DFT results

GeRu2Ti (Fm-3m, no. 225) by LAK → band gap calculated with the LAK functional 0.16 eV